DFT results

| Compound | Symmetry | Functional | Result |
|---|---|---|---|
| trigonal KYGeCl<sub>6</sub> | #163 | r2SCAN+rVV10 | minimum Y–Cl interatomic distance 2.64 Å; minimum Ge–Cl interatomic distance 2.66 Å; minimum K–Cl interatomic distance 3.09 Å |
| monoclinic Sr<sub>3</sub>Ag<sub>3</sub>Zn | #12 | DFT (r2SCAN) | minimum Ag–Zn interatomic distance 2.65 Å; minimum Ag–Ag interatomic distance 2.87 Å; minimum Sr–Ag interatomic distance 3.25 Å |
| monoclinic Ag<sub>2</sub>HfTe<sub>3</sub> | #11 | r2SCAN+rVV10 | minimum Hf–Te interatomic distance 2.72 Å; minimum Ag–Te interatomic distance 2.78 Å |
| RbLiPdCl6 | P312 | r2SCAN+rVV10 | minimum Pd–Cl interatomic distance 2.33 Å; minimum Li–Cl interatomic distance 2.50 Å; minimum Rb–Cl interatomic distance 3.23 Å |
| tetragonal Mg<sub>4</sub>Pd<sub>5</sub>Zn | #123 | DFT (r2SCAN) | minimum Pd–Zn interatomic distance 2.63 Å; minimum Mg–Pd interatomic distance 2.73 Å |
| tetragonal MgZr<sub>2</sub>Pd<sub>2</sub> | #127 | DFT (r2SCAN) | minimum Zr–Pd interatomic distance 2.74 Å; minimum Mg–Pd interatomic distance 2.99 Å |
| RbBaNpO4 | I4mm | DFT (r2SCAN) | minimum Np–O interatomic distance 2.01 Å; minimum Ba–O interatomic distance 2.70 Å; minimum Rb–O interatomic distance 2.72 Å |
| elpasolite Cs<sub>2</sub>KTbCl<sub>6</sub> | - | r2SCAN+rVV10 | minimum Tb–Cl interatomic distance 2.62 Å; minimum K–Cl interatomic distance 2.92 Å; minimum Cs–Cl interatomic distance 3.93 Å |
| CaMg6Zn2 | P4/mmm | DFT (r2SCAN) | minimum Zn–Zn interatomic distance 2.45 Å; minimum Mg–Zn interatomic distance 2.78 Å; minimum Mg–Mg interatomic distance 3.11 Å; minimum Ca–Zn interatomic distance 3.35 Å |
| Cs3AgHg2F9 | P-3m1 | DFT (r2SCAN) | minimum Ag–F interatomic distance 2.23 Å; minimum Hg–F interatomic distance 2.28 Å; minimum Cs–F interatomic distance 3.19 Å |
| monoclinic Mg<sub>8</sub>Ga<sub>2</sub>Si | #12 | DFT (r2SCAN) | minimum Mg–Ga interatomic distance 2.74 Å; minimum Mg–Si interatomic distance 2.78 Å |
| orthorhombic Y(SeO<sub>3</sub>)Cl | #62 | DFT (r2SCAN) | minimum Se–O interatomic distance 1.67 Å; minimum Y–O interatomic distance 2.20 Å; minimum Y–Cl interatomic distance 2.73 Å |
| orthorhombic Cu2US4 | Imma, no. 74 | DFT (r2SCAN) | minimum Cu–S interatomic distance 2.28 Å; minimum U–S interatomic distance 2.53 Å |
| hexagonal La<sub>3</sub>Mg<sub>3</sub>IrPd<sub>2</sub> | #189 | DFT (r2SCAN) | minimum Mg–Ir interatomic distance 2.76 Å; minimum Mg–Pd interatomic distance 3.00 Å; minimum La–Ir interatomic distance 3.09 Å |
| monoclinic AlTi<sub>2</sub>Te<sub>4</sub> | #12 | DFT (r2SCAN) | minimum Ti–Te interatomic distance 2.76 Å; minimum Al–Te interatomic distance 2.77 Å |
| monoclinic Sr<sub>4</sub>NiCoFe<sub>2</sub>O<sub>12</sub> | #8 | r2SCAN+U | minimum Co–O interatomic distance 1.79 Å; minimum Fe–O interatomic distance 1.85 Å; minimum Ni–O interatomic distance 1.92 Å; minimum Sr–O interatomic distance 2.65 Å |
| monoclinic La<sub>10</sub>Ge<sub>3</sub>Se<sub>7</sub> | #12 | r2SCAN+rVV10 | minimum La–Ge interatomic distance 3.02 Å; minimum La–Se interatomic distance 3.06 Å |
| monoclinic Tl<sub>3</sub>Pb<sub>2</sub>NpSe<sub>6</sub> | #12 | r2SCAN+rVV10 | minimum Np–Se interatomic distance 2.76 Å; minimum Pb–Se interatomic distance 3.05 Å; minimum Tl–Se interatomic distance 3.19 Å |
| Cs3Tl(SO4)2 | P-3m1 | DFT (r2SCAN) | minimum S–O interatomic distance 1.47 Å; minimum Tl–O interatomic distance 2.80 Å; minimum Cs–O interatomic distance 2.97 Å |
| cubic Fr<sub>2</sub>TlCuBr<sub>6</sub> | #225 | r2SCAN+rVV10 | minimum Cu–Br interatomic distance 2.59 Å; minimum Tl–Br interatomic distance 2.85 Å; minimum Fr–Br interatomic distance 3.85 Å |
| Cs2KLuF6 | Fm-3m | DFT (r2SCAN) | minimum Lu–F interatomic distance 2.13 Å; minimum K–F interatomic distance 2.55 Å; minimum Cs–F interatomic distance 3.32 Å |
| tetragonal Ba<sub>2</sub>Sr<sub>2</sub>Bi<sub>2</sub>Se | #139 | r2SCAN+rVV10 | minimum Sr–Se interatomic distance 2.82 Å; minimum Ba–Se interatomic distance 3.27 Å; minimum Ba–Bi interatomic distance 3.53 Å |
| tetragonal CaPd<sub>2</sub>Ag<sub>4</sub> | #139 | DFT (r2SCAN) | minimum Pd–Pd interatomic distance 2.71 Å; minimum Ag–Ag interatomic distance 2.75 Å; minimum Ca–Ag interatomic distance 2.94 Å |
| monoclinic Na<sub>4</sub>YbGe<sub>2</sub>Se<sub>6</sub> | #5 | DFT (r2SCAN) | minimum Ge–Se interatomic distance 2.37 Å; minimum Na–Se interatomic distance 2.95 Å; minimum Yb–Se interatomic distance 2.97 Å |
| orthorhombic CeErSe<sub>3</sub> | #63 | r2SCAN+rVV10 | minimum Er–Se interatomic distance 2.74 Å; minimum Ce–Se interatomic distance 2.93 Å |
| hexagonal U<sub>2</sub>ScB<sub>6</sub>C<sub>3</sub> | #191 | DFT (r2SCAN) | minimum B–C interatomic distance 1.49 Å; minimum Sc–B interatomic distance 2.47 Å; minimum U–C interatomic distance 2.55 Å |
| Rb2ZnU2S6 | C2/m | r2SCAN+rVV10 | minimum Zn–S interatomic distance 2.37 Å; minimum U–S interatomic distance 2.67 Å; minimum Rb–S interatomic distance 3.28 Å |
| monoclinic RbLiZn<sub>3</sub>O<sub>4</sub> | #8 | DFT (r2SCAN) | minimum Zn–O interatomic distance 1.91 Å; minimum Li–O interatomic distance 1.93 Å; minimum Rb–O interatomic distance 2.90 Å |
| triclinic C<sub>20</sub>H<sub>32</sub>CoN<sub>10</sub>O<sub>8</sub> | #2 | r2SCAN+rVV10 | minimum O–H interatomic distance 0.98 Å; minimum C–H interatomic distance 1.08 Å; minimum O–N interatomic distance 1.25 Å; minimum C–N interatomic distance 1.32 Å; minimum Co–N interatomic distance 2.09 Å |
| LaNiRuGa2 | I-4m2 | DFT (r2SCAN) | minimum Ni–Ga interatomic distance 2.42 Å; minimum Ru–Ga interatomic distance 2.42 Å; minimum La–Ga interatomic distance 3.29 Å |
| monoclinic AgHfVO<sub>5</sub> | #15 | DFT (r2SCAN) | minimum V–O interatomic distance 1.71 Å; minimum Hf–O interatomic distance 2.02 Å; minimum Ag–O interatomic distance 2.22 Å |
| monoclinic Li<sub>2</sub>CuCdCl<sub>6</sub> | #15 | r2SCAN+U | minimum Cu–Cl interatomic distance 2.27 Å; minimum Li–Cl interatomic distance 2.33 Å; minimum Cd–Cl interatomic distance 2.59 Å |